ordered Sn0.8Ge0.2Te (I4), (001) plane strained biaxially by +3% / PET-OMAD-S (machine-learned potential) / energy relative to the unstrained cell: 19.21 meV/atom / mean in-plane stress, positive in tension: 3.185 GPa
MgBeZn4S6 (Cm), +2% axial strain in the [100] direction / PET-OMat-S (machine-learned potential) / energy relative to the unstrained cell: 2.087 meV/atom / uniaxial stress, positive in tension: 1.710 GPa
Zr3Co4Si4 (Immm), (001) plane strained biaxially by -1.6% / r²SCAN (remark: doubtful) / energy relative to the unstrained cell: 8.845 meV/atom
BTe (Fmm2), +3.38% shear, axes [010] and [100] / r2SCAN+rVV10 / energy relative to the unstrained cell: 1.163 meV/atom / shear stress: 0.509 GPa
ScAg3As2O8 (C2/m), +2.4% (100) biaxial strain, out-of-plane dimension fixed / r²SCAN / energy relative to the unstrained cell: 8.397 meV/atom / mean in-plane stress, positive in tension: 4.341 GPa
InAl3PAs3 (Pmm2), -1.6% axial strain in the [001] direction / GFN1-xTB (tight binding) / energy relative to the unstrained cell: 0.632 meV/atom / uniaxial stress, positive in tension: -0.525 GPa
La2Ni4Sb2CN (C2/m), +0.75% uniaxial strain along [010] / PET-OMAD-S (machine-learned potential) / energy relative to the unstrained cell: 0.417 meV/atom / uniaxial stress, positive in tension: 1.107 GPa
Mg2Si (Fm-3m), +0.8% uniaxial strain along [111] / r²SCAN / energy relative to the unstrained cell: 0.492 meV/atom / uniaxial stress, positive in tension: 0.930 GPa
stannite Cu2HgSnTe4, (100) plane strained biaxially by -1.5% / optPBE-vdW / energy relative to the unstrained cell: 2.169 meV/atom / mean in-plane stress, positive in tension: -0.712 GPa
Hg3Be2S5 (R3m), -3% uniaxial strain along [0001], other dimensions held / PET-OMat-S (machine-learned potential) / energy relative to the unstrained cell: 9.050 meV/atom / uniaxial stress, positive in tension: -4.558 GPa
zinc indium selenide (ZnIn2Se4) (R3m), +3% (0001) biaxial strain, out-of-plane dimension fixed / vdW-DF2 / energy relative to the unstrained cell: 13.74 meV/atom / mean in-plane stress, positive in tension: 2.326 GPa
L21 MnCo2Sn, (111) plane strained biaxially by +1.5% / MACE-MPA-0 (machine-learned potential) / energy relative to the unstrained cell: 6.654 meV/atom / mean in-plane stress, positive in tension: 5.154 GPa
CaIr2In2 (I4/mmm), +1% axial strain in the [001] direction / SevenNet-0 (machine-learned potential) / energy relative to the unstrained cell: 0.489 meV/atom / uniaxial stress, positive in tension: 0.713 GPa
Fe2PtNi9 (Cmmm), +3% uniaxial strain along [001], other dimensions held / GGA-PBEsol (remark: doubtful) / energy relative to the unstrained cell: 8.662 meV/atom
YBO2Se (Cmc21), +1.2% uniaxial strain along [010] / GGA-PBEsol / energy relative to the unstrained cell: 0.439 meV/atom / uniaxial stress, positive in tension: 0.747 GPa
wurtzite-derived Mg2PN3, +1.5% axial strain in the [001] direction / MACE-MPA-0 (machine-learned potential) / energy relative to the unstrained cell: 1.352 meV/atom / uniaxial stress, positive in tension: 2.663 GPa
ordered In0.75Al0.25P (R-3m), -3% axial strain in the [0001] direction / PET-OMat-S (machine-learned potential) / energy relative to the unstrained cell: 5.381 meV/atom / uniaxial stress, positive in tension: -2.825 GPa
Ag2Al (Cmmm), -1% axial strain in the [010] direction / SevenNet-l3i5 (machine-learned potential) / energy relative to the unstrained cell: 0.213 meV/atom / uniaxial stress, positive in tension: -0.394 GPa
Cs2AgBiBr6 (Fm-3m), +2.4% biaxial strain in the (001) plane, other dimensions held / PET-OMat-S (machine-learned potential) / energy relative to the unstrained cell: 5.309 meV/atom / mean in-plane stress, positive in tension: 0.847 GPa
Ga4NP2As (Cm), +3% uniaxial strain along [001] / SOGGA / energy relative to the unstrained cell: 6.801 meV/atom / uniaxial stress, positive in tension: 3.997 GPa
PdNiSn2 (P4mm), +4.5% (001) biaxial strain, out-of-plane dimension fixed / PET-OMat-S (machine-learned potential) / energy relative to the unstrained cell: 39.50 meV/atom / mean in-plane stress, positive in tension: 6.859 GPa
cinnabar CdTe (P3121), +3% shear strain between [11-20] and [1-100] / DFT-LDA / energy relative to the unstrained cell: -4.618 meV/atom / shear stress: 0.529 GPa
Sc2FeCo3 (R-3m), (0001) plane strained biaxially by -0.8% / GGA-PBEsol / energy relative to the unstrained cell: 1.139 meV/atom / mean in-plane stress, positive in tension: -1.989 GPa
2H-copper gallium oxide, -1% axial strain in the [0001] direction / MACE-MPA-0 (machine-learned potential) / energy relative to the unstrained cell: 1.237 meV/atom / uniaxial stress, positive in tension: -3.450 GPa
HgZn4S2Te3 (R3m), (0001) plane strained biaxially by +0.5% / r²SCAN / energy relative to the unstrained cell: 0.352 meV/atom / mean in-plane stress, positive in tension: 0.483 GPa
Mg2ZnO3 (I4/mmm), (100) plane strained biaxially by +0.5% / GGA-PBEsol / energy relative to the unstrained cell: 0.446 meV/atom / mean in-plane stress, positive in tension: 1.784 GPa
CdHgSSe (P3m1), (0001) plane strained biaxially by -0.8% / r²SCAN / energy relative to the unstrained cell: 1.039 meV/atom / mean in-plane stress, positive in tension: -0.696 GPa
HfSi4C4Sn (Cm), (001) plane strained biaxially by -1.5% / GGA-PBEsol / energy relative to the unstrained cell: 5.609 meV/atom / mean in-plane stress, positive in tension: -4.340 GPa
Ti5C2N3 (Immm), +3% (001) biaxial strain, out-of-plane dimension fixed / SevenNet-0 (machine-learned potential) / energy relative to the unstrained cell: 34.00 meV/atom / mean in-plane stress, positive in tension: 17.12 GPa
tetragonal Nb4N3, -1.5% axial strain in the [110] direction / PET-OMat-S (machine-learned potential) / energy relative to the unstrained cell: 2.603 meV/atom / uniaxial stress, positive in tension: -4.553 GPa
Sr5Ag (P4/mmm), +2% (100) biaxial strain, out-of-plane dimension fixed / PET-MAD-S 1.6 (machine-learned potential) / energy relative to the unstrained cell: 4.755 meV/atom / mean in-plane stress, positive in tension: 0.794 GPa
LiLuO2 (I4_1/amd), (110) plane strained biaxially by +1.5% / PET-OMat-S (machine-learned potential) / energy relative to the unstrained cell: 3.528 meV/atom / mean in-plane stress, positive in tension: 3.156 GPa